Compound; Space group; System; Theory; Remark; Result
As₂Se₃; C2/m, no. 12; interstitial nickel (Niᵢ), optimal growth conditions for doping, Ni at -0.79 eV on a chemical-potential scale where the pure element is 0; r2SCAN+rVV10 with HSE06 band edges; "a lower state may be missing; the defect may not keep this charge in a larger cell; not checked against measurements"; formation energy in the +3 charge state with the Fermi level at the valence band maximum 0.57 eV
freestanding HfO₂ membrane with (001) faces and 6 cation layers, derived from the monoclinic P21/c polymorph; -; 2×1 cell, bare, doped with 2 La for Hf and 1 O vacancy per 53 Å² cell, dopants in the second cation layer; PBEsol on r2SCAN+rVV10 geometries; not checked against measurements; "La solution energy with hexagonal La₂O₃ as reactant and monoclinic HfO₂ as product 0.545 eV per La; E_vac offset change vs. undoped film (dopant-side face − far face) -1.03 eV"
In-Ga-Zn oxide (amorphous, 1:1:4 metal atomic ratio); -; "Zn atom (bonded to 4 O; 3.01 Å from the defect) at an O vacancy holding one H (charge +1; as H on metal; the missing O was bonded to 1 In and 2 Zn; nearest metals Zn at 1.8 Å, In at 2.0 Å, Zn at 3.0 Å, Zn at 3.1 Å and Ga at 3.1 Å)"; HSE06 on r2SCAN geometries; "such values missed their lab check; a learned potential made the glass"; ⁶⁷Zn quadrupolar coupling constant C_Q 25.7 MHz
In-Ga-Zn oxide (amorphous, 3:1:2 metal atomic ratio); -; "O atom (bonded to 3 In and 1 Zn; 2.62 Å from the defect) at an O vacancy (charge +2; the missing O was bonded to 2 In and 2 Zn; nearest metals Zn at 2.1 Å, In at 2.4 Å, In at 2.5 Å, Zn at 2.5 Å and In at 3.2 Å)"; LAK on r2SCAN geometries; "such values missed their lab check; a learned potential made the glass"; oxygen-17 quadrupolar coupling C_Q -3.50 MHz
reaction Ni(O)H(g) + e⁻ → NiO(g) + H⁻(g); -; -; PBE0-D3(BJ)//ωB97X-D3(BJ); "not checked against measurements; a ground state's spin is unsure"; thermochemical threshold E_th(0 K) 1.51 eV
LaPt; Cmcm; -; r2SCAN with spin–orbit coupling; not checked against measurements; "spin-summed Fermi surface area 24.7 Å⁻²; average Fermi velocity 6.01 ×10⁵ m/s; Fermi-level DOS per atom 0.712 states/(eV atom)"
gas-phase dissociative electron attachment e⁻ + RhCp(thf) → Rh(thf) + Cp⁻; -; thf: tetrahydrofuran; ωB97M-V//ωB97X-D3(BJ); "not checked against measurements; a ground state's spin is unsure"; thermochemical threshold E_th(0 K) 1.62 eV
Mo(NMe2)4 adsorbed on bare Cu2O(111); -; 0.81 intact molecules per nm²; r2SCAN+rVV10; partly dissociated, with a bond stretched by over 18%; "min. d(Mo–O), adsorbate Mo to surface O 2.12 Å; min. d(N–Cu), adsorbate N to surface Cu 1.91 Å; largest adsorption-induced change in Mo-N bond length 0.360 Å; largest adsorption-induced change in C-N bond length 0.027 Å"
conversion of adsorbed CHCHCO and adsorbed oxygen into adsorbed CCHCO and adsorbed OH on Ru(0001); -; -; rev-vdW-DF2; this method missed its lab check; barrier height from the separately adsorbed reactants 1.54 eV
solid Ti(C11H13N3)(NMe2)2 (C11H13N3 has SMILES CN(Cc1ccc[n-]1)Cc1ccc[n-]1); -; molecular lattice, space group P212121, primitive-cell Z = 4; rev-vdW-DF2; -; "density 1.268 g/cm^3; length of the shortest crystallographic axis 9.758 Å; second-longest unit-cell edge 11.540 Å; maximum lattice parameter, max(a, b, c) 15.039 Å"
gas-phase dissociative ionization e⁻ + NiCl2(thf) → NiCl(thf)⁺ + Cl + 2 e⁻; -; thf: tetrahydrofuran; r2SCAN-D4//ωB97X-D3(BJ); not checked against measurements; thermochemical threshold E_th(0 K) 10.76 eV
the gas-phase protolysis SiH2Cl2 + HI → SiHCl2I + H2; -; -; transition-state theory with Eckart tunneling on CCSD(T)//ωB97X-D3(BJ); "the same calculation in ωB97M-V missed its lab check on rates; its basis overbinds saddles with such heavy atoms, so the barrier is probably too low"; "log10 of the bimolecular rate constant in cm³/(molecule·s) at 100 °C (high-pressure limit) -36.3; log10 of the bimolecular rate constant in cm³/(molecule·s) at 200 °C (high-pressure limit) -31.3; log10 of the bimolecular rate constant in cm³/(molecule·s) at 300 °C (high-pressure limit) -28.1; log10 of the bimolecular rate constant in cm³/(molecule·s) at 400 °C (high-pressure limit) -25.7"
splitting of chemisorbed CH₃CCC(CH₃)O into adsorbed CH₃CCCCH₃ and an oxygen adatom on Al-terminated RuAl(100); -; -; rev-vdW-DF2; not checked against measurements; ΔE_r (each adsorbed species calculated separately) -0.25 eV
amorphous TiO₂ with 4.1 OH/nm²; -; "HfCl4 adsorbed on a full inhibitor layer of butylphosphonic acid (bound by BuPO3H2 + OH* → PC4H10O3* + H2O; 3.4 per nm²), less one molecule per cell,, 1.46 nm² supercell"; transition-state theory on optB88-vdW//r2SCAN+rVV10; "not checked against measurements; a better pose may have been missed; one patch of a glass that a learned potential made; the reference layer relaxed to a lower form; with estimated vibrations"; "Arrhenius activation energy of molecular desorption at 250 °C 1.37 eV; log10 of the molecular desorption rate constant in s⁻¹ at 150 °C 0.8; log10 of the molecular desorption rate constant in s⁻¹ at 250 °C 4.0; log10 of the molecular desorption rate constant in s⁻¹ at 350 °C 6.1"
HfO₂(-111) (monoclinic, hydroxylated, 2.3 terminal OH nm⁻² + 2.3 bridging OH nm⁻²); -; "C atom (in C12H14Hf; bonded to 3 C and Hf; C-C 1.41 to 1.49 Å, C-Hf 2.61 Å) of the adsorbed product of the step O-H* + O-Hf(MeCp)2(OMe)* → (O)2Hf(MeCp)2* + MeOH (earlier: Hf(MeCp)2Me(OMe) binds at O-H and loses Me as CH4), coverage = 0.76/nm2"; r2SCAN on r2SCAN+rVV10 geometries; the product may have lower forms; "ground-state q_Bader(C) -0.20 e; Bader charge of C with the core hole (hole charge included) -1.23 e; adsorbate's uptake of Bader electrons in response to core ionisation (overstates the charge transfer) 0.18"
atomic Br adsorbed on Si-terminated tetragonal MoSi2(112); -; -; rev-vdW-DF2; -; "ΔE_ZPE,ads 0.02 eV; total net Bader charge summed over the adsorbate atoms -0.64 e; Δφ on adsorption at 1.24 nm² per adsorbate 0.28 eV; maximum harmonic vibrational wavenumber of the adsorbate 187 cm-1"